Calculated properties

Sr2ZnBiSb (space group Cmc21, orthorhombic); r²SCAN+rVV10 and r²SCAN; elastic modulus c11: 82.4 GPa; elastic modulus c12: 27.2 GPa; elastic modulus c13: 26.1 GPa; elastic modulus c22: 63.0 GPa; elastic modulus c23: 25.2 GPa; elastic modulus c33: 41.5 GPa
TmBi2O4I (space group P4/mmm, tetragonal); r2SCAN; electron Fröhlich coupling constant: 1.21; electron polaron stabilization energy: 50 meV; electron-polaron mass m_pol: 0.29 m_0; average longitudinal optical (LO) phonon energy: 42 meV
Ca2Sn3O8 (space group C2/m, monoclinic), p-type conduction; r²SCAN+SOC (remark: The holes are so heavy that they may hop rather than move in bands, which the calculation assumes); maximum power factor divided by relaxation time at 300 K: 15 ×10¹⁰ W/(m K² s); maximum power factor divided by relaxation time at 600 K: 21 ×10¹⁰ W/(m K² s); maximum power factor divided by relaxation time at 900 K: 23 ×10¹⁰ W/(m K² s)
Sr3SnSe4 (space group Pmm2, orthorhombic), p-type conduction; HSE06+SOC; Seebeck coefficient at 600 K and a carrier concentration of 1e+18 cm⁻³: 484 μV/K; Seebeck coefficient at 600 K and a carrier concentration of 1e+19 cm⁻³: 288 μV/K; Seebeck coefficient at 600 K and a carrier concentration of 1e+20 cm⁻³: 119 μV/K